HSE predicts that orthorhombic Pb$_{2}$SnSTe$_{2}$ (space group Imm2) has a calculated E$_{g}$ of 0.52 eV.

DFT-LDA predicts that Mo3S5Te (space group P31m) (on the lattice of Hf3S5Te) (remark: doubtful: a control may not isolate what it is meant to, or may not be quite as described) has a calculated E$_{g}$ of 0.00 eV.

HSE gives Cu2AlBSe4 (space group I-4) (+3% uniaxial strain along [001]) a calculated E$_{g}$ of 2.59 eV.

PBEsol+SOC gives hexagonal ZrMoSe$_{4}$ (space group P$\bar{6}$m2) a calculated E$_{g}$ of 0.00 eV.

HSE gives monoclinic Cs$_{2}$PbZn$_{2}$Se$_{3}$S (space group Cm) a calculated E$_{g}$ of 2.14 eV.

HSE predicts that trigonal RbNaTeI$_{6}$ (space group P312) has a calculated E$_{g}$ of 2.72 eV.

HSE gives ZnLaAg2 (space group R-3m) a calculated E$_{g}$ of 0.00 eV.

HSE gives monoclinic Rb$_{3}$Bi$_{3}$Te$_{2}$SSe$_{3}$ (space group Cm) a calculated E$_{g}$ of 1.61 eV.

r²SCAN gives MnAs2 (space group Pnnm) a calculated E$_{g}$ of 0.00 eV.

revM06 gives rhombohedral CsLaTl$_{2}$I$_{6}$ (space group R3) (remark: doubtful: it relaxed to a cell whose proportions differ from the given one's by over 8%) a calculated E$_{g}$ of 5.50 eV.

revPBE0 predicts that RbAlSi (space group P63/mmc) (on the lattice of KAlSi) has a calculated E$_{g}$ of 1.56 eV.

HSE gives In3Ga3P4As2 (space group P3m1) a calculated E$_{g}$ of 0.96 eV.

GGA-PBEsol gives tetragonal MgCdGe$_{2}$As$_{4}$ (space group I$\bar{4}$) (under 3 GPa) a calculated E$_{g}$ of 0.52 eV.

DSH gives rhombohedral Zn$_{2}$InGa$_{3}$O$_{8}$ (space group R$\bar{3}$m) a calculated E$_{g}$ of 5.06 eV.

r²SCAN predicts that TiTa2V3N6 (space group P3m1) (on the lattice of TiTa2Nb3N6) has a calculated E$_{g}$ of 0.00 eV.

HSE gives hexagonal AuAl (space group P$\bar{6}$m2) a calculated E$_{g}$ of 0.00 eV. In experiments on AuAl (monoclinic B31, P21/m), the band gap is 0 eV (metallic, no gap).

GGA-PBEsol predicts that TiV2Mn (space group Immm) has a calculated E$_{g}$ of 0.00 eV.

PBEsol+DMFT predicts that monoclinic CoPt$_{3}$ (space group C2/m) (ε$_{biax}$ = +3.6% in the (001) plane, all other strains zero) has a calculated E$_{g}$ of 0.00 eV.

DD-RSH-CAM+SOC gives monoclinic diindium trioxide (In$_{2}$O$_{3}$) (space group C2/m) a calculated E$_{g}$ of 2.94 eV. In the lab, In2O3 (bixbyite, Ia-3) shows an optical gap of 3.71 eV.

TPSS gives tetragonal ZnCdS$_{2}$ (space group P$\bar{4}$m2) a calculated E$_{g}$ of 1.56 eV.

HSE gives Al2PSb (space group Pmc21) (at 4 GPa) a calculated E$_{g}$ of 1.44 eV.

r²SCAN predicts that MgAs2O6 (space group P-31m) has a calculated E$_{g}$ of 3.96 eV.

PBEsol+D3(BJ)-ATM predicts that tetragonal CsRbTe (space group P4/nmm) (ε$_{biax}$ = +3% in the (001) plane, all other strains zero) has a calculated E$_{g}$ of 1.88 eV.

HISS gives orthorhombic RuIr$_{3}$ (space group Pmmm) a calculated E$_{g}$ of 0.00 eV.